Task: estimate the RPBE result for GeSn2N4(010) surface [P21/m] (8.3 Å thick film).
Answer: computed band gap 0.16 eV

Task: estimate the PBEsol result for spinel Ni3O4.
Answer: computed band gap 0.00 eV

Task: estimate the HSE06@PBE result for an ultrathin sheet of ordered MoSe1.4Te0.6 [Cm] (1-layer-thick film).
Answer: computed band gap 1.86 eV

Q: What does PBE0 give for ScGa2Al3N6(010) surface [C2/m] (8.9 Å thick film)?
A: The computed band gap is 2.01 eV.

Q: What does PBE give for the (010) surface of HfSnO4 [Cmmm] (13.7 Å film)?
A: The computed band gap is 1.82 eV.

Q: What does HSE06@PBE give for GaAl2P3 [P3m1]?
A: The computed band gap is 2.23 eV.

Task: estimate the rev-vdW-DF2 result for a (11-20) film of HfB2 (about 8 Å thick, with Sc for the outermost Hf).
Answer: computed band gap 0.00 eV

Q: What does PBE0 give for HfGeSi2O8 [P21]?
A: The computed band gap is 7.22 eV.

Q: What does GW (G0W0@PBE) give for ordered Sr0.5Ca0.5TiO3 [Fm-3m]?
A: The computed band gap is 3.41 eV.

Q: What does HSE06@PBE give for Al5GaAs6 [P31m]?
A: The computed band gap is 2.00 eV.

Q: What does B3LYP give for Mg2ZnHgSeTe3 [Pm]?
A: The computed band gap is 1.49 eV.

Q: What does optB86b-vdW give for Ti2TaAl3(110) surface [Pmmm] (9.2 Å thick film)?
A: The computed band gap is 0.00 eV.